When Zn2SnSiAsP3 (P1) is calculated with HSE06 hybrid DFT, the volume is 22 Å³/atom.

When Nb6Cu3Ag (Amm2) (-2.25% biaxial strain in the (010) plane) is calculated with PET-OMat-S (machine-learned potential) (remark: without LO-TO splitting), the highest zone-center phonon is 252 cm-1.